Simulation summary

compound	functional	remark	activation energy relative to the separately adsorbed reactants [eV]
the reaction Al(CH3)2* + RuF5* → Al(CH3)2F* + RuF4* on Al/Ru-terminated RuAl(110)	rev-vdW-DF2	this method missed its lab check	0.20